DFT results

SrZnF4 [Cmc21], on the lattice of BaZnF4 | DFT-r2SCAN | mean nearest-neighbour (NN) spacing 2.099 Å | average nearest-neighbor distance at the 9-coordinate Sr site 2.676 Å
rhombohedral lithium tantalum niobium oxide Li2TaNbO6 [R3], +1.5% (0001) biaxial strain, out-of-plane dimension fixed | DFT-PBE | mean nearest-neighbour (NN) spacing 1.955 Å | minimum distance from Nb to its nearest neighbors 1.904 Å | largest Nb–ligand distance in the first coordination shell 2.138 Å
rhombohedral zirconium molybdenum nitride ZrMoN2 [R-3m], sheared by +3.6% between the [11-20] and [0001] axes | DFT-PBE | mean nearest-neighbour (NN) spacing 2.194 Å | minimum distance from N to its nearest neighbors 2.189 Å | largest N–ligand distance in the first coordination shell 2.267 Å
monoclinic Mg2GeSiN4 [Pc], +1.5% strain along the [010] axis, no transverse cell relaxation | DFT-PBE | mean nearest-neighbour (NN) spacing 1.860 Å | minimum distance from Mg to its nearest neighbors 2.080 Å | largest Mg–ligand distance in the first coordination shell 2.139 Å
WMoSSe3 [P3m1], +2% uniaxial strain along [11-20], other dimensions held | PBE+D3(BJ) | mean nearest-neighbour (NN) spacing 2.489 Å | minimum distance from S to its nearest neighbors 2.412 Å | largest S–ligand distance in the first coordination shell 2.425 Å
orthorhombic Ge2SSe [Pmn2_1], +2.4% (010) biaxial strain, out-of-plane dimension fixed | rev-vdW-DF2 | mean nearest-neighbour (NN) spacing 2.515 Å | minimum distance from Se to its nearest neighbors 2.590 Å | largest Se–ligand distance in the first coordination shell 2.607 Å
LaC2 [I4/mmm], on the lattice of YC2 | DFT-PBEsol | mean nearest-neighbour (NN) spacing 1.665 Å | average nearest-neighbor distance at the 10-coordinate La site 2.600 Å
monoclinic scandium gallium nitride Sc5GaN6 [C2/m], constrained to the Sc5InN6 lattice | DFT-PBEsol | mean nearest-neighbour (NN) spacing 2.228 Å | average nearest-neighbor distance at the 6-coordinate Ga site 2.232 Å
lead phosphide PbP, isolated sheet | DFT-PBEsol | mean nearest-neighbour (NN) spacing 2.623 Å | thickness between the outermost atoms 5.872 Å | lattice parameter a 4.020 Å | b-axis lattice constant 24.04 Å | average nearest-neighbor distance at the 4-coordinate Pb site 2.719 Å
orthorhombic barium strontium titanium oxide Ba2SrTi3O9 [Cmmm], -2.25% strain along the [001] axis, no transverse cell relaxation | DFT-PBE | mean nearest-neighbour (NN) spacing 2.136 Å | minimum distance from Ti to its nearest neighbors 1.952 Å | largest Ti–ligand distance in the first coordination shell 2.018 Å
hexagonal germania, +2.4% (0001) biaxial strain, out-of-plane dimension fixed | DFT (LDA) | mean nearest-neighbour (NN) spacing 1.756 Å | minimum distance from O to its nearest neighbors 1.756 Å | largest O–ligand distance in the first coordination shell 1.762 Å
hexagonal Hf-V-Al compound Hf3V2Al3 [P6_3/mcm], constrained to the Hf3Nb2Al3 lattice | DFT-PBEsol | mean nearest-neighbour (NN) spacing 2.756 Å | average nearest-neighbor distance at the 8-coordinate V site 2.733 Å
trigonal Ag-Au-Sn-Bi compound Ag2Au7Sn2Bi [P3m1], constrained to the Ag2Cu7Sn2Bi lattice | DFT-PBE | mean nearest-neighbour (NN) spacing 2.732 Å | average nearest-neighbor distance at the 14-coordinate Au site 2.958 Å
orthorhombic cadmium zinc sulfide CdZnS2 [Ima2], -4.5% (100) biaxial strain, out-of-plane dimension fixed | DFT-r2SCAN | mean nearest-neighbour (NN) spacing 2.318 Å | minimum distance from S to its nearest neighbors 2.253 Å | largest S–ligand distance in the first coordination shell 2.467 Å
NaAlNBr [R3m], on the lattice of CuAlNBr | PBE+D3(BJ) | mean nearest-neighbour (NN) spacing 1.986 Å | average nearest-neighbor distance at the 3-coordinate Na site 2.088 Å
NbSn2SSe5, isolated sheet, biaxial strain ε∥ = -1% | DFT-PBE | mean nearest-neighbour (NN) spacing 2.604 Å | thickness between the outermost atoms 3.418 Å | minimum distance from S to its nearest neighbors 2.591 Å | largest S–ligand distance in the first coordination shell 2.627 Å
hexagonal Ni-Ag-In compound NiAgIn [P6_3/mmc], constrained to the NiCuIn lattice | DFT-PBE | mean nearest-neighbour (NN) spacing 2.573 Å | average nearest-neighbor distance at the 11-coordinate Ag site 2.731 Å
orthorhombic barium zirconium telluride BaZrTe6 [Amm2], +3% (001) biaxial strain, out-of-plane dimension fixed | PBE+D3(BJ) | mean nearest-neighbour (NN) spacing 3.139 Å | minimum distance from Zr to its nearest neighbors 2.934 Å | largest Zr–ligand distance in the first coordination shell 3.274 Å
orthorhombic W-Cu compound WCu [Cmme] | DFT (LDA) | mean nearest-neighbour (NN) spacing 2.491 Å | lattice parameter a 3.258 Å | b-axis lattice constant 4.103 Å | lattice parameter c 7.995 Å | average nearest-neighbor distance at the 14-coordinate Cu site 2.722 Å
lithium hexachloroniobate, isolated sheet | DFT-PBEsol | mean nearest-neighbour (NN) spacing 2.364 Å | thickness between the outermost atoms 8.689 Å | lattice parameter a 5.878 Å | b-axis lattice constant 6.168 Å | average nearest-neighbor distance at the 8-coordinate Li site 2.851 Å
trigonal Ti2Si3C5 [P3m1], +1% strain along the [0001] axis, no transverse cell relaxation | DFT-PBEsol | mean nearest-neighbour (NN) spacing 1.927 Å | minimum distance from Si to its nearest neighbors 1.874 Å | largest Si–ligand distance in the first coordination shell 1.930 Å
cadmium(II) chloride, isolated sheet, +2% in-plane uniaxial strain perpendicular to the shortest lattice vector | DFT-PBEsol | mean nearest-neighbour (NN) spacing 2.618 Å | thickness between the outermost atoms 2.841 Å | minimum distance from Cl to its nearest neighbors 2.618 Å | largest Cl–ligand distance in the first coordination shell 2.649 Å | in-plane lateral strain -0.646 %
tetragonal W-Nb compound W7Nb [P-4m2], +1.6% strain along the [100] axis, no transverse cell relaxation | DFT-PBEsol | mean nearest-neighbour (NN) spacing 2.605 Å | minimum distance from W to its nearest neighbors 2.519 Å | largest W–ligand distance in the first coordination shell 3.134 Å
Ta4NbCr3C4 [Pm], +3.6% shear strain between [001] and [010] | DFT-r2SCAN | mean nearest-neighbour (NN) spacing 2.055 Å | minimum distance from Cr to its nearest neighbors 1.990 Å | largest Cr–ligand distance in the first coordination shell 2.057 Å